Q: What does DFT-PBEsol give for an orthorhombic CaMgCu(1 0 0) slab [Pbcm] (11.4 Å thin film) (remark: doubtful)?
A: The density of states within about 0.2 eV of the Fermi level is 0.572 states/eV per atom.

Task: estimate the MS-B86bl result for Ga6N3PAs2 [P31m] (remark: doubtful: it includes the strain energy of another functional's geometry).
Answer: energy of formation 0.0 eV/atom